First-principles data

optB88-vdW//rev-vdW-DF2 predicts that the reaction SiH2I2* → SiHI2* + H* on Si-terminated MnP-type RhSi(011) (axes b < a < c) precovered with 10.1 F per nm² (1.58 nm² cell) (remark: the same calculation in rev-vdW-DF2 missed its lab check on clean surfaces' barriers; the surface itself rearranges; the layer rearranges into a lower form than its reference; the layer has a lower arrangement that the search missed; the barrier may be too high, as the path starts above the reactants' lowest state; counts from the reactant's rearranged layer; the top may be too high, as its layer is in a higher form than the reactant's; may include a further rebuilding of the surface) has an activation barrier from the adsorbed reactant of 2.09 eV. r2SCAN on HSE06 geometries predicts that a Fe interstitial in diamond-cubic Ge (at the measured lattice, charge +1, spin 3/2, about C3v symmetry, nucleus: Ge with 4 Ge at 2.44 to 2.49 Å and 1 Fe at 2.92 Å, 2.92 Å from the atom with the most spin, mean of 3 alike) has a net spin on the atom (in its Voronoi cell) of -0.021 electrons. DFT (PBEsol) predicts that the Au_n cluster (n = 2) on silylated α-cristobalite SiO2(101) (OSiMe3 coverage 2.4 nm⁻², OH coverage 2.4 nm⁻²) (best structure from the search, no reaction with the substrate) (remark: the same calculation in r2SCAN+rVV10 missed its lab check; may include a change of the surface itself; an atom lies within the surface) has a binding energy per atom against isolated adatoms (positive if bound) of 1.64 eV, an energy to detach one atom as an isolated adatom of 3.28 eV, an energy per atom relative to the bulk metal of 1.67 eV and a binding energy per atom against free atoms (positive if bound) of 2.06 eV. HSE06 ΔSCF on r2SCAN+rVV10 geometries predicts that a surface O atom (bonded to H and 2 Hf; 0.2 Å below the adsorbate-free surface's top heavy atom) beside reacted HCl (split into Cl (on Hf) and H (on O)) on fluorinated monoclinic HfO2(001) surface with 7.6 bridging F atoms per nm² (coverage = 0.95/nm2) (remark: its lab check passed, but had no case like this; one of several forms of this termination; the surface is metastable, as it has a lower form; other products may be lower) has a core-level O 1s binding energy (from the vacuum level of the adsorbate-free surface, calibrated to one measured line) of 537.97 eV and a core-level O 1s binding-energy shift (relative to the substrate's own line) of 1.49 eV. B2GP-PLYP-D3(BJ)//ωB97X-D3(BJ) predicts that the gas-phase dissociative ionization e⁻ + Zn(SMe)2 → Zn(SMe) + SMe⁺ (rearranged) + 2 e⁻ (remark: not checked against measurements) has a thermochemical threshold energy at 0 K of 11.15 eV. hybrid DFT (HSE06) predicts that Ba on Al's site in zinc-blende AlP [F-43m] (remark: not checked against measurements) has a transition level above valence band (0/-1) of 1.29 eV and a transition level below conduction band (0/-1) of 0.99 eV. r2SCAN molecular dynamics predicts that a recoil event initiated on the oxygen sublattice of ZnGaInO4 (layered, ordered Ga/Zn sites, lattice constants b < a < c, 1 Ga + 3 In neighbours, 182 atoms, T = 0 K, PKA direction [1 -0.25 -0.31], 65° from the nearest bond direction, impact parameter 0.7 Å on the O atom 4.5 Å along the path, single run with E_PKA = 13.1 eV) (remark: may be off, as a trajectory didn't conserve energy well) has a kinetic energy of the struck atom (at 314.15 fs) of 0.31 eV. transition-state theory on r2SCAN+rVV10 predicts that one Pt adatom on strained Cu(110) (εxx = εyy = +1.5%) (remark: not checked against measurements) has a rate per path of hopping in the easiest direction (25 °C) of 5700 s⁻¹, a rate per path of hopping in the easiest direction (100 °C) of 290000 s⁻¹, a rate per path of hopping in the easiest direction (250 °C) of 2.6e+07 s⁻¹ and a rate per path of hopping in the easiest direction (400 °C) of 3.1e+08 s⁻¹. RPBE on r2SCAN geometries gives a substitutional Ag atom in Os [P6_3/mmc] (remark: not checked against measurements) a solution energy (against bulk Ag) of 2.61 eV. DFT (r2SCAN) gives an O atom (of a hydroxyl; neighbours In at 2.14 Å (which has 5 O), In at 2.24 Å (6 O); H at 0.992 Å; 0.99 Å from the defect) at two interstitial H from a split H2 (charge 0; as one H on metal and a hydroxyl; the metals nearest to either H are Zn at 1.6 Å, Zn at 1.7 Å, In at 2.6 Å, Zn at 2.6 Å and In at 2.6 Å) in amorphous indium zinc oxide with an atomic In:Zn ratio of 2:1 (remark: such values missed their lab check; a learned potential made the glass; the sign means little, as η is near 1) a quadrupole coupling C_Q of ¹⁷O of 4.96 MHz and a field-gradient asymmetry η of 0.79. harmonic transition-state theory on rev-vdW-DF2 gives the reaction Ru(dmbd)(CO)3* → Ru(CO)3* + dmbd* on Ru(10-15) precovered with 5.9 NH per nm² (1.69 nm² cell, dmbd: 2,3-dimethylbutadiene) (remark: this method missed its lab check on clean surfaces' barriers; the layer rearranges into a higher form than its reference, and a lower one may exist; an adsorbed state may be short-lived; the search may have missed a lower arrangement of the layer; may be too fast, as any rise to the separated fragments isn't counted) a log10 of the forward rate constant in s⁻¹ (200 °C) of 5.7, a log10 of the forward rate constant in s⁻¹ (300 °C) of 7.1 and a log10 of the forward rate constant in s⁻¹ (400 °C) of 8.1. rev-vdW-DF2 with HSE06 band edges gives Re on Bi's site in rhombohedral Bi2Se3 [R-3m] (with the pure elements as reservoirs) (remark: not checked against measurements) a formation energy with Fermi level in mid gap of 1.94 eV and a most stable charge with Fermi level in mid gap of 1 e.